Calculated properties

formula & space group & functional & calculated band gap [eV] \\
\hline
Hf$_2$TiSnTe$_2$S$_6$ & Pm & HSE06+D3(BJ) & 0.00 \\